First-principles data

SrRu2Ga2B (P4/mmm) by r²SCAN => PDOS(E_F) of strontium 4d orbitals per eV per atom of Sr 0.26, PDOS(E_F) of ruthenium 4d orbitals per eV per atom of Ru 0.51, PDOS(E_F) of gallium 4s orbitals per eV per atom of Ga 0.027, PDOS(E_F) of gallium 4p orbitals per eV per atom of Ga 0.30, PDOS(E_F) of boron 2p orbitals per eV per atom of B 0.12